First-principles data

Within r²SCAN ΔSCF, the titanium–gallium complex (TiIn–GaIn) in bixbyite In2O3 (charge +1, on the In site with 6 O at 2.13 to 2.23 Å, atom: Ga with 5 O at 1.97 to 2.06 Å, part of the defect) (remark: such values missed their lab check, which had only other elements) is found to have a core-level Ga 2p binding-energy shift (relative to Ga on In's site at charge 0) of 0.53 eV, an initial-state part of the Ga 2p shift (relative to Ga on In's site at charge 0) of 0.56 eV and a final-state (screening) part of the Ga 2p shift (relative to Ga on In's site at charge 0) of -0.03 eV. Within LAK ΔSCF on r²SCAN geometries, a Ga atom (neighbours O at 1.84, 1.85, 1.90 and 2.28 Å; H at 1.59 Å; nearest metal Ga at 2.99 Å; 1.59 Å from the defect) at an O vacancy holding one H (charge +1; as H on metal; the missing O was bonded to 3 Ga; nearest metals Ga at 1.8 Å, Ga at 2.0 Å, Ga at 2.1 Å, Ga at 3.1 Å and Ga at 3.6 Å) in amorphous In-Ga oxide (In:Ga = 1:5) (remark: not checked against measurements; a learned potential made the glass; without the cell's charged background, about 0.2 eV higher per unit of positive charge) is found to have a core-level Ga 2p binding-energy shift (relative to its element's mean in the defect-free film) of -0.43 eV.